{"formula": "CoSi2 atomic layer deposition (thermal, dose order CoCp(CO)2, SiCl4, H2, starting surface Co/Si-terminated CoSi2(110))", "case": "doses: 10 Pa for 2 s then 100 Pa for 10 s then 100 Pa for 10 s, with 5 s purges", "xc": "a mean-field microkinetic model on r2SCAN+rVV10//rev-vdW-DF2 (worse than guessing on published processes)", "remark": "this model missed its lab check; the precursor already loosens a ligand as it lands; the model has no sink for the precursor's carbon, so any that stays limits growth; self-limited growth, off the film's composition, with solid C favoured; not yet steady", "net growth per cycle (GPC) of Co at 400 °C [atoms/nm²]": 0.30, "net growth per cycle (GPC) of Si at 400 °C [atoms/nm²]": 0.30}